First-principles data

tetragonal Ni4Rh [I4/mmm] by rVV10 → mean atomic volume 11.9 A^3/atom